wurtsalt ZnZrN2 | G₀W₀@r2SCAN | electrons' onset of fast impact ionisation by G0W0: 6 eV | lifetime of electrons 15 eV above the conduction bottom by G0W0: 0.61 fs | calculated band gap by G0W0, as the ionisation rates use it: 3.15 eV
cubic Pb2Y2O7 (Fd-3m, No. 227) | G₀W₀@r2SCAN | electrons' onset of fast impact ionisation by G0W0: 8.3 eV | holes' onset of fast impact ionisation by G0W0: 4.4 eV | lifetime of electrons 15 eV above the conduction bottom by G0W0: 1.33 fs | calculated band gap by G0W0, as the ionisation rates use it: 2.51 eV